DFT results

Within HSE06, CuInO3 [R3m] is found to have a density of states N(E) averaged over approximately E_F ± 0.4 eV of 0.076 states/eV per atom.

The (1 0 0) facet of PrMnGe [P4/nmm] (film thickness 4.0 Å) was studied in r²SCAN (remark: doubtful: the cell isn't fully relaxed), where its total magnetic moment per atom equals 2.61 μB per atom.

Within HSE06, As incorporated on the Sn sublattice in Zr5Sn3Si [P63/mcm] (sublattice concentration 1/12) is found to have a density of states N(E) averaged over approximately E_F ± 0.4 eV of 0.429 states/eV per atom.

Within WC, Nb3Cr [Fm-3m] is found to have a density of states N(E) averaged over approximately E_F ± 0.4 eV of 1.322 states/eV per atom.

Co4Pd3Pt2Ni4 [Cm] was studied in GGA-PBEsol, where its total magnetic moment per atom equals 0.90 μB per atom.

Mg3SiGe [Pmc21] was studied in r²SCAN, where its enthalpy of formation equals -0.10 eV per atom.

The (0 1 0) facet of La2PtSn2 [C2/m] (film thickness 9.3 Å) was studied in r²SCAN, where its surface formation energy equals 1.17 J/m2.

Within MS0, S substituting for N (next to 2 Al, 3 In and 1 Sc) in ScIn2AlN4 [P2/m] (1 in 16) (remark: doubtful: it includes the strain energy of another functional's geometry) is found to have a ΔE_sub of 1.43 eV.

Within r²SCAN, the (11-20) surface of AgInSeTe [R3m] (4.4 Å film) is found to have an ionization energy of 5.89 eV.

Ag substituting for Ir in Cr3Ir [Pm-3n] (1 in 8) was studied in TPSS (remark: doubtful: it includes the strain energy of another functional's geometry), where its ΔE_sub equals 2.63 eV.

Within OFR2, TiW3O8 [P2] is found to have a density of states N(E) averaged over approximately E_F ± 0.4 eV of 0.431 states/eV per atom.

The (10-10) surface of Mg5In [R32] (4.7 Å film) was studied in r²SCAN, where its vacuum work function equals 3.75 eV.

A neutral H interstitial in RbBeF3 [P212121] (40-atom cell, from the pure elements) was studied in HSE06, where its defect formation energy equals 2.43 eV.

Zr incorporated on the Ca sublattice in CaRuZn [C2/m] (sublattice concentration 1/12) was studied in r²SCAN+SOC, where its density of states N(E) averaged over approximately E_F ± 0.4 eV equals 0.628 states/eV per atom.

Mg3LaY2Ir3 [Amm2] was studied in mBEEF (remark: doubtful: it includes the strain energy of another functional's geometry), where its enthalpy of formation equals -0.65 eV per atom.

Within HSE06, the (1 1 0) facet of Rh4Al [I4/m] (film thickness 4.2 Å) (remark: doubtful: it includes the strain energy of another functional's geometry) is found to have a surface formation energy of 2.57 J/m2.

The (1 1 0) facet of Co2Ni3 [I4/mmm] (film thickness 3.4 Å) was studied in HSE06 (remark: doubtful: the run may have ended in a false, metastable or unconverged electronic or spin state), where its density of states N(E) averaged over approximately E_F ± 0.2 eV equals 0.252 states/eV per atom, its spin polarisation near the Fermi level equals 10.51 % and its largest atomic spin magnetic moment equals 2.216 Bohr magnetons.

RaMg2S3 [Immm] was studied in PET-MAD-S 1.6 (machine-learned potential) (remark: without LO-TO splitting), where its maximum zone-center phonon frequency (no LO-TO splitting) equals 328 1/cm.

Within r²SCAN, I substituting for S (next to 4 Cd) in Cd3HgS4 [P-4m2] (1 in 16) is found to have an a-axis length of 4.223 Å, a unit cell dimension c of 11.87 Å, an average bond length at the dopant site (4 nearest neighbors) of 2.979 Å and a relative variation of the volume per atom of 3.570 %.

Within GGA-PBEsol, CaMg2CdSe4 [I4/mmm] is found to have an a-axis length of 5.648 Å, a unit cell dimension c of 11.18 Å, a density of 4.816 g/cc, an average distance from each atom to its closest neighbor of 2.771 Å and an average bond length from Se to its 6 closest atoms of 2.814 Å.

The (1 0 0) facet of In2GaTe3 [I4/mmm] (film thickness 4.3 Å) was studied in LDA (remark: doubtful: it includes the strain energy of another functional's geometry), where its surface formation energy equals 0.39 J/m2.

The (1 0 0) facet of Zn2In3 [P4/mbm] (film thickness 14.4 Å) was studied in GGA-PBEsol, where its density of states N(E) averaged over approximately E_F ± 0.2 eV equals 0.395 states/eV per atom.

Mn incorporated on the Hf sublattice in Hf2GaAl3 [R-3m] (sublattice concentration 1/8) was studied in GGA-PBEsol, where its density of states N(E) averaged over approximately E_F ± 0.4 eV equals 0.382 states/eV per atom, its spin polarisation near the Fermi level equals -1.48 %, its net spin magnetic moment per cell equals 2.717 Bohr magnetons and its largest atomic spin magnetic moment equals 3.231 Bohr magnetons.

Within HSE06, the (0 1 0) facet of Ag3MnF7 [Cm] (film thickness 3.5 Å) is found to have a largest atomic spin magnetic moment of 2.618 Bohr magnetons.